First-principles data

At the SevenNet-0 (machine-learned potential) level, tetragonal MoO3 in P4/nmm, tetragonal shows a shear modulus (Hill average) of 55.37 GPa, a Young's modulus (Hill average) of 136.4 GPa, an elastic constant C11 of 254.0 GPa, an elastic constant C12 of 148.3 GPa, an elastic constant C13 of 50.32 GPa and an elastic constant C33 of 51.76 GPa. According to MACE-MPA-0 (machine-learned potential), orthorhombic CaHfSi2 in Amm2, orthorhombic has a shear modulus (Hill average) of 62.10 GPa, a Young's modulus (Hill average) of 153.0 GPa, a Poisson's ratio (Hill average) of 0.232, a longitudinal speed of sound in a polycrystal of 5.495 km/s, a transverse speed of sound in a polycrystal of 3.245 km/s and an elastic Debye temperature of 398.8 K. At the rVV10 level, orthorhombic GeSe2Sn in Pmc2_1, orthorhombic shows a shear modulus (Hill average) of 15.44 GPa, a Young's modulus (Hill average) of 39.28 GPa and a Poisson's ratio (Hill average) of 0.272. According to PET-OMat-S (machine-learned potential), RuFe2 in Fmmm has a shear modulus (Hill average) of 71.04 GPa and a Young's modulus (Hill average) of 186.9 GPa. At the PET-OMat-S (machine-learned potential) level, orthorhombic CoNiPt in Imm2, orthorhombic shows a shear modulus (Hill average) of 92.21 GPa, a Young's modulus (Hill average) of 234.6 GPa, a Poisson's ratio (Hill average) of 0.272, a longitudinal speed of sound in a polycrystal of 4.624 km/s, a transverse speed of sound in a polycrystal of 2.587 km/s and an elastic Debye temperature of 368.8 K. According to PET-OMat-S (machine-learned potential), orthorhombic Al2AsIn5P6 in Imm2, orthorhombic has a shear modulus (Hill average) of 33.86 GPa and a Young's modulus (Hill average) of 86.03 GPa. At the SevenNet-0 (machine-learned potential) level, orthorhombic AsO8PV2 in Amm2, orthorhombic shows a shear modulus (Hill average) of 41.05 GPa, a Young's modulus (Hill average) of 106.2 GPa, a highest zone-centre vibration of the computed cell of 965.4 cm⁻¹ and an energy of mixing from PVO4 and AsVO4 in the Cmcm structure of 7.166 meV/atom. According to MACE-MPA-0+D3(BJ) (machine-learned potential), monoclinic S4Se2W3 in Cm, monoclinic has a shear modulus (Hill average) of 41.57 GPa, a Young's modulus (Hill average) of 101.5 GPa and a Poisson's ratio (Hill average) of 0.221. According to rigid-ion Morse (force field), orthorhombic O4SnTi in Pmmm, orthorhombic has a shear modulus (Hill average) of 121.8 GPa and a Young's modulus (Hill average) of 308.5 GPa. At the MACE-MPA-0 (machine-learned potential) level, trigonal Cu2GaInO4 in P-3m1, trigonal shows a shear modulus (Hill average) of 43.81 GPa, a Young's modulus (Hill average) of 118.1 GPa, an elastic constant C11 of 176.9 GPa, an elastic constant C12 of 83.61 GPa, an elastic constant C13 of 87.24 GPa and an elastic constant C33 of 336.9 GPa. At the PET-MAD-S 1.6+D3(BJ) (machine-learned potential) level, tetragonal As4In5Sb in I-4m2, tetragonal shows a shear modulus (Hill average) of 23.38 GPa, a Young's modulus (Hill average) of 61.37 GPa, an elastic constant C11 of 90.77 GPa, an elastic constant C12 of 27.55 GPa, an elastic constant C13 of 44.92 GPa and an elastic constant C33 of 74.66 GPa. According to DFT (LDA), diamond-cubic Ge in Fd-3m, cubic has a shear modulus (Hill average) of 47.42 GPa, a Young's modulus (Hill average) of 115.7 GPa, an elastic constant C11 of 114.9 GPa, an elastic constant C12 of 45.96 GPa, an elastic constant C44 of 58.72 GPa and a Poisson's ratio (Hill average) of 0.220. Measurements on Ge (Fd-3m) find a shear modulus of 55 GPa (polycrystal, 298 K), a Young's modulus of 138 GPa, a C11 of 128.53 GPa (single crystal, 293 K, high purity), a C12 of 48.3 GPa (single crystal, 298 K, adiabatic), a C44 of 67.1 GPa (diamond structure) and a Poisson's ratio of 0.27 (298 K). At the PET-MAD-S 1.6 (machine-learned potential) level, monoclinic Ag4AuIn5Sn2 in Cm, monoclinic shows a shear modulus (Hill average) of 13.80 GPa, a Young's modulus (Hill average) of 38.00 GPa, a highest zone-centre vibration of the computed cell of 174.1 cm⁻¹, a Poisson's ratio (Hill average) of 0.377, a longitudinal speed of sound in a polycrystal of 2.807 km/s and a transverse speed of sound in a polycrystal of 1.247 km/s. According to PET-OMat-S (machine-learned potential), HfV2C3 in Immm has a shear modulus (Hill average) of 154.0 GPa, a Young's modulus (Hill average) of 387.0 GPa, a highest zone-centre vibration of the computed cell of 708.1 cm⁻¹, an energy of mixing from HfC and VC in the Fm-3m structure of 110 meV/atom, a Poisson's ratio (Hill average) of 0.256 and a longitudinal speed of sound in a polycrystal of 7.398 km/s. According to GFN1-xTB (tight binding), Al2PAs in Pm has a shear modulus (Hill average) of 33.53 GPa, a Young's modulus (Hill average) of 86.57 GPa, a Poisson's ratio (Hill average) of 0.291 and a Vickers hardness (empirical estimate) of 5.063 GPa. According to SevenNet-l3i5 (machine-learned potential), Sc2AlGaO6 in Cm has a shear modulus (Hill average) of 62.83 GPa, a Young's modulus (Hill average) of 165.9 GPa, a highest zone-centre vibration of the computed cell of 749.3 cm⁻¹, an energy of mixing from ScAlO3 and ScGaO3 in the Cm structure of -8.588 meV/atom, a Poisson's ratio (Hill average) of 0.320 and a longitudinal speed of sound in a polycrystal of 7.563 km/s. At the GFN1-xTB (tight binding) level, tetragonal Ge3Si in P-4m2, tetragonal shows a shear modulus (Hill average) of 36.19 GPa, a Young's modulus (Hill average) of 93.08 GPa, an energy of mixing from Si and Ge in the Fd-3m structure of -34.93 meV/atom, a Poisson's ratio (Hill average) of 0.286, a longitudinal speed of sound in a polycrystal of 5.297 km/s and a transverse speed of sound in a polycrystal of 2.899 km/s. According to MACE-MPA-0 (machine-learned potential), Cd2Zn2SSe3 in Pm has a shear modulus (Hill average) of 18.80 GPa, a Young's modulus (Hill average) of 50.05 GPa, a highest zone-centre vibration of the computed cell of 269.5 cm⁻¹, a Poisson's ratio (Hill average) of 0.331, a longitudinal speed of sound in a polycrystal of 3.861 km/s and a transverse speed of sound in a polycrystal of 1.939 km/s. According to SevenNet-l3i5 (machine-learned potential), orthorhombic FeSTe in Pmn2_1, orthorhombic has a shear modulus (Hill average) of 50.06 GPa, a Young's modulus (Hill average) of 133.9 GPa, a highest zone-centre vibration of the computed cell of 352.6 cm⁻¹, an energy of mixing from FeTe2 and FeS2 in the Pnnm structure of 89.33 meV/atom, a Poisson's ratio (Hill average) of 0.337 and a longitudinal speed of sound in a polycrystal of 5.385 km/s. At the PET-OMat-S (machine-learned potential) level, Ni2AsBi in P-6m2 shows a shear modulus (Hill average) of 28.08 GPa, a Young's modulus (Hill average) of 77.43 GPa, an elastic constant C11 of 145.7 GPa, an elastic constant C12 of 82.26 GPa, an elastic constant C13 of 92.39 GPa and an elastic constant C33 of 134.4 GPa. At the PET-OMat-S (machine-learned potential) level, orthorhombic Al3As2P in Cmc2_1, orthorhombic shows a shear modulus (Hill average) of 42.17 GPa, a Young's modulus (Hill average) of 105.7 GPa, a highest zone-centre vibration of the computed cell of 414.7 cm⁻¹ and an energy of mixing from AlP and AlAs in the P63mc structure of 1.163 meV/atom. At the PET-OMat-S (machine-learned potential) level, hexagonal HfN2Zr in P-6m2, hexagonal shows a shear modulus (Hill average) of 140.7 GPa, a Young's modulus (Hill average) of 352.4 GPa, an elastic constant C11 of 450.6 GPa, an elastic constant C12 of 143.1 GPa, an elastic constant C13 of 117.2 GPa and an elastic constant C33 of 479.5 GPa. According to DFT-PBEsol, β-N4Sn3 has a shear modulus (Hill average) of 30.35 GPa, a Young's modulus (Hill average) of 83.75 GPa, an elastic constant C11 of 142.6 GPa, an elastic constant C12 of 110.6 GPa and an elastic constant C13 of 72.84 GPa. Experimentally, N4Sn3 (γ, spinel, Fd-3m) has a shear modulus of 64 GPa (nanoindentation). According to MACE-MPA-0 (machine-learned potential), monoclinic CdMgO4Zn2 in Cm, monoclinic has a shear modulus (Hill average) of 31.38 GPa and a Young's modulus (Hill average) of 85.78 GPa.